Computed values

We ran LDA on r2SCAN+rVV10 geometries on an unsupported 6-cation-layer (100) slab cleaved from ferroelectric o-Hf0.5Zr0.5O2 (Pca21) (polar axis c, Hf and Zr in alternate planes, 1×2 cell, bare, doped with 1 La for Hf and 1 interstitial H per 51 Å² cell, dopants in the middle layers) (remark: not checked against measurements; its sign can depend on which middle layer the dopants took) and found that its dopant-induced change in the vacuum energy difference across the slab (surface with higher E_vac before doping minus the opposite surface) is -0.18 eV.